Calculated properties

* CaRhPt (space group No. 74): r²SCAN ħω_p (intraband, unscreened) 4.62 eV, smallest eigenvalue of the unscreened plasma frequency tensor 4.48 eV, lowest bulk plasmon energy 9.33 eV, quasi-static Q_LSPR (−ε_1/ε_2) at 633 nm 0.64, solar-weighted absorptance of an optically thick sample 33 %, fraction of daylight transmitted by a 10-nm-thick film 24 %
* Ti2Pd9Sb (space group No. 123): r²SCAN ħω_p (intraband, unscreened) 2.42 eV, smallest eigenvalue of the unscreened plasma frequency tensor 1.78 eV, solar-weighted absorptance of an optically thick sample 37 %, fraction of daylight transmitted by a 10-nm-thick film 12 %, bandwidth of hyperbolic dispersion 0.00 eV, average imaginary part of the interband relative permittivity (800–2500 nm) 46
* BaMg2PtZn (space group No. 107): r²SCAN ħω_p (intraband, unscreened) 4.47 eV, smallest eigenvalue of the unscreened plasma frequency tensor 4.38 eV, lowest bulk plasmon energy 7.48 eV, quasi-static Q_LSPR (−ε_1/ε_2) at 633 nm 1.0, solar-weighted absorptance of an optically thick sample 30 %, fraction of daylight transmitted by a 10-nm-thick film 38 %
* SrCuZn3 (space group No. 63): r²SCAN ħω_p (intraband, unscreened) 5.20 eV, smallest eigenvalue of the unscreened plasma frequency tensor 4.56 eV, lowest bulk plasmon energy 11.03 eV, quasi-static Q_LSPR (−ε_1/ε_2) at 633 nm 1.1, solar-weighted absorptance of an optically thick sample 25 %, fraction of daylight transmitted by a 10-nm-thick film 28 %